crystal  space group  functional  remark  result
K2SrH2Br2  P4/mmm, no. 123  PBE+D3(BJ)  -  calculated bandgap energy 3.0 eV
Ru2CoRh  Pmm2, no. 25  LDA  not the ground state  near-Fermi-level density of states (DOS, window half-width ≈ 0.2 eV) 1.180 states/eV per atom; Fermi velocity averaged over the Fermi surface 3.425 10⁵ m/s; spin polarization around the Fermi energy 5.36 %; largest on-site spin moment 0.949 μ_B